First-principles data

Formula	Case	Theory	Remark	Si 2p EB(defective) − EB(pristine) in the initial-state picture for an atom 1.3 Å from the defect centre [eV]	Initial-state Si 2p core-level binding-energy shift relative to the perfect crystal (single atom 2.5 Å from the defect center, lower value of the 2 inequivalent sites at that distance) [eV]	Si 2p BE(defective) − BE(pristine), initial state only, single atom, higher-valued of 2 kinds of site at 2.5 Å from the defect centre [eV]	Si 2p EB(defective) − EB(pristine) in the initial-state picture for an atom 2.7 Å from the defect centre [eV]	Si 2p EB(defective) − EB(pristine) in the initial-state picture for an atom 3.0 Å from the defect centre [eV]	Si 2p EB(defective) − EB(pristine) in the initial-state picture for an atom 3.3 Å from the defect centre [eV]
4H-SiC	boron substitutional on carbon complexed with a chlorine substitutional on carbon (B_C–Cl_C), 4H, -2 charge state, two C sites coordinated by 4 Si (1.88–1.90 Å) and by 4 Si (1.89 Å) respectively	r²SCAN	such values missed their lab check; the frozen core may make Si's shifts 10 to 20% too large	-0.42	-1.22	-1.06	0.34	-1.21	-1.04